First-principles data

Formula	Symmetry	Functional	Atomic volume [Å³ per atom]
Fr4Pb3Cl10	I4/mmm	r2SCAN+rVV10	37.1
ordered Cd0.5Zn0.5CoF4	Cmmm	r2SCAN+U	12.5
CsFeZrSe3	P21/m	r2SCAN+rVV10	27.4
Ba2Pd	Pnma	DFT (r2SCAN)	38.0
RaSe3	P-421m	r2SCAN+rVV10	29.9
Sc5CoIn4	P4/mmm	DFT (r2SCAN)	21.1
NaCa2CeO4	I4/mmm	r2SCAN+U	14.4
C14 Ta2Ni3Si	-	DFT (r2SCAN)	12.8
SrPb2S3	Immm	r2SCAN+rVV10	26.6
BiRhSbO6	P-31c	DFT (r2SCAN)	13.1
NiCoGaO4	P4122	r2SCAN+U	9.7
HoCo2Si2	I4/mmm	DFT (r2SCAN)	14.2